Fe3Al (space group Fm-3m)
functional: phonons alone in PBEsol, with the spins held in order, at 300 K
phonon-limited mean free path of electrons at 300 K: 10.5 nm
phonon-limited resistivity at 300 K: 15.96 μΩ cm
experiment: resistivity = 80 μΩ cm

BaTi6O13 (space group C2/m)
functional: r²SCANh
calculated least direct gap: 4.26 eV
calculated band gap with spin-orbit coupling: 4.17 eV
density: 4.05 g/cm³
energy above competing phases: 52 meV/atom

Hf3BN2 (space group Cmcm)
functional: DFT-r2SCAN
volume: 12.0 Å³ per atom

HgSiN2 (space group Pna21), (011) surface
functional: DFT-r2SCAN
remark: may be polar
surface energy: 1.63 J/m²

GaMo4Te4Se4 (space group F-43m, cubic)
functional: DFT-r2SCAN
energy of formation: -0.55 eV per atom

SrPd3As2 (space group C2/m)
functional: DFT-r2SCAN
volume: 18.8 Å³ per atom

CdAsP (space group Pna21, orthorhombic)
functional: r²SCAN with the gap of HSE06, with independent particles
film's extinction coefficient k at 193 nm: 2.38
film's refractive index n at 193 nm: 1.75

ZrSn2 (space group Fddd)
functional: DFT-r2SCAN
energy of formation: -0.43 eV per atom

Ti2CuSb3 (space group P-4m2, tetragonal)
functional: r²SCAN+rVV10
shear modulus: 56 GPa
Young's modulus: 143 GPa

Sr3AlO4F (space group I4/mcm, tetragonal)
functional: DFT-HSE06
calculated band gap: 5.91 eV

FeNi7 (space group Fm-3m, cubic), j: 0.2, double counting: fixed, bands: r2scan, kelvin: 600
functional: r²SCAN+DMFT at 600 K with J = 0.2 eV and a fixed double counting, paramagnetic, with an assumed rate for phonons
remark: with mostly assumed scattering
paramagnet's resistivity at 600 K by DMFT: 32 μΩ cm

yttrium tetraboride (space group P4/mbm, tetragonal)
functional: DFT-r2SCAN
phonon-limited resistivity at 300 K along the best direction: 12.29 μΩ cm